Calculated properties

C substituting for O, with extra H, close to the interface of amorphous Al2O3 with bixbyite-type In2O3(001), in the amorphous Al2O3, 0.4 Å away from interface 1
functional: HSE06
remark: one site in one model; one charge is only metastable; the passivant doesn't stay bonded at the defect; the defect moves or rebonds away from this site; includes a wider rearrangement of the stack; an unsure charge correction; this method missed its lab check
(+5/+4) charge-transition level measured from the valence-band top of bixbyite In2O3: 4.16 eV